Q: What does DFT-r2SCAN give for Cs2SeCl4Br2 in I4/mmm ((001) in-plane biaxial strain of -1.5%)?
A: The softest optical mode frequency at q = 0 (negative if unstable) is 41.04 cm^-1, the ⟨ε_∞⟩ is 3.510, the orientationally averaged refractive index in the long-wavelength limit is 1.874 and the birefringence Δn (n_e − n_o) is 0.106.